Ba2Au in R-3m by DFT-HSE06 => calculated band gap 0.0 eV
Ta5Cr in C2/m, -1% uniaxial strain along [001] by DFT-PBEsol => calculated band gap 0.0 eV
LaNiGe3 in I4mm by LAK => calculated band gap 0.0 eV
ZnZrO3 in Pnma by DFT-HSE06 => calculated band gap 4.9 eV
Sc3GaN4 in Cmmm, -1% biaxial strain in the (010) plane by DFT-HSE06 => calculated band gap 1.6 eV
Rb2Na2TiSe4 in C222 by DFT-HSE06 => calculated band gap 3.0 eV
Sn2GeSe6 in R-3 by DFT-PBEsol => calculated band gap 0.3 eV
LaIrSiP in P4/nmm by DFT-PBEsol => calculated band gap 0.0 eV
Na2YSbTe4 in P2/m by WC => calculated band gap 0.9 eV
Cd2Zn2Se3Te in Pm, +4.5% shear strain between [001] and [010] by DFT-HSE06 => calculated band gap 1.6 eV
NaLaIn2Cl6 in R3 by evGW@r²SCAN => calculated band gap 7.5 eV
rhombohedral BiAlO3 in R3c by DFT-r2SCAN => calculated band gap 3.4 eV
inverse perovskite Sr3PbO by DFT-HSE06 => calculated band gap 0.2 eV
ZB GaAs by DFT-PBEsol => calculated band gap 0.4 eV; vs experiment: band gap 1.43 eV (sphalerite, at Γ)
In2Al in P4/mmm by DFT-HSE06 => calculated band gap 0.0 eV
SnGe3C2 in Cm by HSE12s => calculated band gap 0.0 eV
GeHfO3 in R3m by M05 => calculated band gap 5.8 eV
CdGeN2 in R3m by r²SCAN+D3(BJ) => calculated band gap 0.0 eV
Y2ZnIn in P4/mmm, -2.4% uniaxial strain along [001] by PBEsol+SOC => calculated band gap 0.0 eV
PtCu3 in Pm-3m, +2.4% biaxial strain in the (001) plane, other dimensions held by DFT-HSE06 => calculated band gap 0.0 eV; vs experiment: unstrained PtCu3 (ordered L1_2, Pm-3m): band gap 0 eV (metallic, no gap)
BaPdSnSi2 in I4mm, on the lattice of BaPdGeSi2 by LAK => calculated band gap 0.0 eV
RbSi2N2I3 in Pmmn by DFT-PBEsol => calculated band gap 0.0 eV
KPdO6Br in P312 by evGW0@PBEsol => calculated band gap 3.5 eV
LiNbOsSi in F-43m by MS2 => calculated band gap 0.3 eV
B2AsN in P-4m2, +1% biaxial strain in the (001) plane by rev-vdW-DF2 (remark: doubtful: the gap is so narrow that the bands may be crossed or inverted) => calculated band gap 0.0 eV
Nb3MoAl2C2 in P3m1 by optB88-vdW => calculated band gap 0.0 eV
gamma-TiAl in P4/mmm, +1.2% shear strain between [001] and [110] by DFT (LDA) => calculated band gap 0.0 eV; vs experiment: unstrained TiAl (phase not stated): band gap 0 eV (metallic, no gap)
NbAl in Fd-3m, on the lattice of WAl by DFT-PBEsol => calculated band gap 0.0 eV
YNiAuZn in R3m, +2.25% biaxial strain in the (0001) plane by DFT-HSE06 => calculated band gap 0.0 eV
thortveitite-type Sc2Si2O7, +3% biaxial strain in the (100) plane, other dimensions held by DD-RSH-CAM => calculated band gap 8.5 eV
TaMo2SiC4 in P3m1 by HSE12 => calculated band gap 0.0 eV
ScMgPd6 in P4/mmm by DFT-r2SCAN => calculated band gap 0.0 eV